Calculated properties

LAK gives ordered InP0.5As0.5 (P-4m2, No. 115) (remark: without LO-TO splitting) a highest zone-center phonon frequency of 292 cm-1. PBEsol predicts that LiBiO3 (R-3) has an elastic constant C13 of 17.44 GPa, an elastic constant C33 of 80.64 GPa, an elastic constant C44 of 6.37 GPa and a Poisson's ratio (Hill average) of 0.364. r²SCAN predicts that TaZrSi2 (R-3m, No. 166) has a density of states at the Fermi level of 0.562 states/eV per atom and a mean Fermi velocity of 5.109 10⁵ m/s. PBE gives BaPbSn2O6 (Pm, No. 6) a mean electron effective mass of 0.21 m_e. PBE0@PBE gives RbNaLi2O2 (Pmn21, No. 31) (-1.2% [001] uniaxial strain) a calculated band gap of 3.9 eV. PBEsol gives In3As2Sb (Imm2, No. 44) a bulk modulus of 51 GPa. HSE06@PBE gives B3 beryllium selenide a calculated smallest direct gap of 5.449 eV. As measured, BeSe (F-43m) has a smallest direct gap of 5.5 eV (zincblende, direct gap at zone centre). optB88-vdW gives IrSi2 (Fm-3m, No. 225) (+2.4% [001] uniaxial strain) a lowest optical phonon at the zone centre (negative if imaginary) of 237.5 cm⁻¹.